Task: estimate the WC result for niobium phosphide in #194 (wurtzite input cell) (remark: doubtful: it includes the strain energy of another functional's geometry).
Answer: energy relative to the I41md phase 501.4 meV atom⁻¹